Computed values

Crystal  Functional  Shortest distance across [Å]  Interface dipole [eV]
Pt(111)/AlInN2(010) [wurtzite (10-10)]  r2SCAN+rVV10  2.10  1.25
bcc W(110)/cubic ZnS(110)  r2SCAN+rVV10  2.43  1.01
monoclinic MoO2(010)/SnSe(100) [Pnma]  r2SCAN+rVV10  2.66  1.48
CrB(111)/AlGaN2(110) [wurtzite (10-10)], fit 2  r2SCAN+rVV10  1.58  1.11
Fm-3m Pt(111) on R-3 In6WO12(0001)  r2SCAN+rVV10  2.02  0.521
Pt(100)/BiOCl(001)  r2SCAN+rVV10  2.37  1.02
ScSe(100)/Ba2CaWO6(110)  r2SCAN+rVV10  2.05  1.09
Pt2Si(101)/cubic ZnS(110)  r2SCAN+rVV10  2.39  -0.251
I4/mcm Mo5Ge3(100) on R-3c AlF3(01-12)  r2SCAN+rVV10  2.15  -0.478
Ti5Te4(110)/MoO3(100)  r2SCAN+rVV10  1.88  -2.68
ThP(100)/Ge(110), fit 2  r2SCAN+rVV10  2.90  -2.16
Ti2AlN(0001)/trigonal La2O3(0001)  r2SCAN+rVV10  2.08  3.02
Ni3B(010)/Na2Te(110), fit 2  r2SCAN+rVV10  2.50  1.17
PrCd(111)/AlN(0001)B, fit 3  r2SCAN+rVV10  2.59  -0.116
W2C(101)/ScPtSb(110)  r2SCAN+rVV10  2.23  0.427
Th(111)/AlGaN2(010) [wurtzite (10-10)]  r2SCAN+rVV10  2.59  -0.313
ScPd3(100)/CaS(100), fit 2  r2SCAN+rVV10  2.42  1.54
P4/nmm TaMoN(001) on R3m MoS2(0001)  r2SCAN+rVV10  2.64  -1.77
Pnma SrRuO3(100) on Pnma LaGaO3(100)  r2SCAN+rVV10  1.98  0.298
YPt3(100)/NaBr(100)  r2SCAN+rVV10  2.93  0.731
Ag2F(10-10)/InN(10-10), fit 2  r2SCAN+rVV10  2.11  0.383
Mo2N(001)/AlN(10-10)  r2SCAN+rVV10  2.13  -0.330
YSb(100)/K3Sb(0001)  r2SCAN+rVV10  3.48  1.73
tetragonal YSi2(001)/CaS(100)  r2SCAN+rVV10  2.82  1.68